With PBEsol on r²SCAN+rVV10 geometries, we obtain for a freestanding (101)-oriented rutile TiO2 (P42/mnm) film 6 cation layers thick (2×1 cell, 1 × (3 O replaced by 2 N) on each face per 50 Å² cell) (remark: not checked against measurements; these methods wrongly put other TiO2 phases below rutile) an energy relative to the bulk rutile (P42/mnm) phase and free NH3 and H2O at 0 K of 514.2 meV per cation.